Calculated properties

| compound | symmetry | system | method | remark | result |
|---|---|---|---|---|---|
| cubic NbN | Fm3̄m | under uniaxial compression along [111], all other stress components relaxed | r2SCAN | in r2SCAN the structure is unstable, or nearly so, even before it's strained | change in volume when compressed to 12% strain -3.2 %; change in volume when compressed to 14% strain -3.5 %; change in volume when compressed to 16% strain -3.7 %; change in volume when compressed to 17.3% strain -3.9 %; change in volume when compressed to 18% strain -4.0 %; change in volume when compressed to 19% strain -4.1 % |
| BaZrO3 | Pm-3m | cubic perovskite structure, in tension along [111], other stresses relaxed | r2SCAN | - | volume change at 1% tensile strain 0.5 %; volume change at 2.5% tensile strain 1.2 %; volume change at 5% tensile strain 2.4 % |
| cubic InAs | F4̄3m | [100] tensile test at a constant confining pressure of 4 GPa, other stresses relaxed, stress and strain measured from the hydrostatically compressed state | r2SCAN | past the first instability in r2SCAN | volume change at 22.5% tensile strain 6.6 %; volume change at 25% tensile strain 7.4 %; volume change at 27.5% tensile strain 7.9 %; volume change at 30% tensile strain 8.0 %; volume change at 32.5% tensile strain 7.8 %; volume change at 35% tensile strain 6.4 % |